Simulation summary

Task: estimate the ωB97M-V/SMD//B3LYP-D4 result for the second intermediate in the aqueous cleavage of the Ge-Si bond of Ge(SiH3)(OH)2-SiH3 (a cluster model of SiGe) by OH⁻ (1 further explicit water, etchant at 1 mol/L, associative path; at this point: with the bond broken and a new group on the center).
Answer: central Ge atomic charge (IAO) 1.32 e and IAO-derived partial atomic charge on the Si being displaced -0.28 e